| crystal | system | method | remark | result |
|---|---|---|---|---|
| vapor-phase ligand metathesis of B(CH2CH3)(CH3)2 with Zn(C2H5)2 giving B(CH2CH3)2(CH3) and Zn(C2H5)(CH3) | - | PW6B95-D3(BJ)//ωB97X-D3(BJ) | not checked against measurements | relative enthalpy ΔH of the singlet TS in step 2 of 2 at 298 K (separated reactants as zero) 5.1 kJ mol⁻¹ |
| gas-phase ligand exchange Ru(acac)3 + BH3 → RuH(acac)2 + BH2OC(CH3)(CHC(CH3)(O)) | acac: acetylacetonate | r2SCAN-D4//ωB97X-D3(BJ) | not checked against measurements | relative enthalpy of the transition state at 298 K, doublet path, step 2/2, versus separated reactants -28.1 kJ mol⁻¹ |